First-principles data

| Compound | Space group | Method | Result |
|---|---|---|---|
| Rb4K2BiAs | No. 187 | r²SCAN with spin–orbit coupling | VB spin splitting 0.00 meV; conduction-electron spin splitting 0.00 meV |
| Cs2CaI3Br | No. 71 | r²SCAN+rVV10 | energy above the convex hull 19 meV per atom; cohesive energy 3.30 eV atom⁻¹; theoretical density 3.90 g/cm^3; formation energy with SOC -1.912 eV atom⁻¹ |
| Tl2Pb(SeO4)2 | No. 166 | r²SCAN+rVV10 | energy spacing of the two uppermost valence bands 0.24 eV |
| CaIn4Sn | Cmcm | r2SCAN | optical dielectric constant (real part, 633 nm) -29; imaginary part of the relative permittivity at 633 nm 19 |
| Mo2CrGe | No. 131 | r2SCAN | largest magnetic moment from the spin density integrated over an atomic sphere 2.42 Bohr magnetons |
| NbNi4Al5 | No. 123 | r2SCAN | volume per atom 12.7 Å³/atom |
| Rb3Ru2Br9 | P63/mmc | r²SCAN+rVV10 | energy above the convex hull 0.0 meV per atom; cohesive energy 3.21 eV atom⁻¹; theoretical density 4.71 g/cm^3 |
| Sc5ZrAs6 | No. 12 | r2SCAN | V_zz(Zr) 0.15 ×10²¹ V/m²; (V_xx − V_yy)/V_zz at the Zr site 0.29; size of the Zr NMR quadrupolar coupling C_Q 0.625 MHz; Zr NQR frequency ν_NQR (highest line) 0.184 MHz |